DFT results

PBEsol gives YV₂Al₄ (101) [I4/mmm] (12.3 Å thick) a density of states N(E) averaged over approximately EF ± 0.2 eV of 0.871 states/eV per atom.
SG4 predicts that ZrPtIn [F4̄3m] has a density of states N(E) averaged over approximately EF ± 0.2 eV of 1.945 states/eV per atom and a ⟨vF⟩ of 1.567 10⁵ m/s.
r2SCAN predicts that the (010) surface of IrSi [P21/c] (20.5 Å film) has a density of states N(E) averaged over approximately EF ± 0.2 eV of 0.179 states/eV per atom.
PBEsol predicts that Rh₃In₄ (0001) [R3̄m] (14.5 Å thick) has a density of states N(E) averaged over approximately EF ± 0.2 eV of 0.485 states/eV per atom.
r2SCAN gives a (112̄0)-oriented film of KZrTe₂ (approximately 8 Å thick, indexed in the unit cell of the ordered structure) a density of states N(E) averaged over approximately EF ± 0.2 eV of 0.546 states/eV per atom.
LDA predicts that NiAg₈ (110) [I4/mmm] (12.0 Å thick) has a density of states N(E) averaged over approximately EF ± 0.2 eV of 0.327 states/eV per atom.
GAM predicts that PuSi [Pnma] has a density of states N(E) averaged over approximately EF ± 0.2 eV of 2.811 states/eV per atom, a spin polarization ratio near the Fermi energy of 95.00 % and a largest atomic spin magnetic moment of 5.501 μ_B.
r2SCAN gives the (110) surface of MoPt2 [Immm] (11.3 Å film) a density of states N(E) averaged over approximately EF ± 0.2 eV of 0.787 states/eV per atom.
r2SCAN predicts that the (101) surface of Zr4AuAs [P4/mcc] (6.3 Å film) has a density of states N(E) averaged over approximately EF ± 0.2 eV of 1.087 states/eV per atom.
r²SCAN+rVV10 predicts that the (010) surface of MgPd3P [P21/m] (5.9 Å film) has a density of states N(E) averaged over approximately EF ± 0.2 eV of 0.414 states/eV per atom.
r2SCAN predicts that Mn₃Co₂ [C2/m] has a density of states N(E) averaged over approximately EF ± 0.2 eV of 1.361 states/eV per atom.
PBEsol predicts that Ni₃Cu (110) [P4/mmm] (8.7 Å thick) has a density of states N(E) averaged over approximately EF ± 0.2 eV of 1.538 states/eV per atom, a spin polarization ratio near the Fermi energy of -75.48 % and a largest atomic spin magnetic moment of 0.752 μ_B.
PBEsol gives V₃S₄ (010) [C2/m] (4.8 Å thick) (remark: not the ground state) a density of states N(E) averaged over approximately EF ± 0.2 eV of 0.608 states/eV per atom, a spin polarization ratio near the Fermi energy of 8.43 % and a largest atomic spin magnetic moment of 1.521 μ_B.
rMGGAC gives LaRhSiN [P4/nmm] a density of states N(E) averaged over approximately EF ± 0.2 eV of 0.326 states/eV per atom.
r2SCAN predicts that the (10-10) surface of RuRh2Pd [R-3m] (7.7 Å film) has a density of states N(E) averaged over approximately EF ± 0.2 eV of 1.358 states/eV per atom.
LDA predicts that CaPdAgSi₂ (100) [I4̄m2] (8.4 Å thick) (remark: doubtful) has a density of states N(E) averaged over approximately EF ± 0.2 eV of 0.507 states/eV per atom.